Computed values

* adsorbate-free Ir(111), Ir atom (bonded to 5 C, and to 3 Ir of the surface) of intact adsorbed (1,3-cyclohexadiene)(methylcyclopentadienyl)iridium, coverage = 0.98/nm2: RPBE ΔSCF on r2SCAN+rVV10 geometries (remark: not checked against measurements; partly dissociated, with a bond stretched by over 18%; less sure for a transition metal in a compound) core-level Ir 4f7/2 binding-energy shift (relative to Ir bonded to 9 C in gaseous Ir(MeCp)(chd), after adding the adsorbate-free surface's work function) -0.33 eV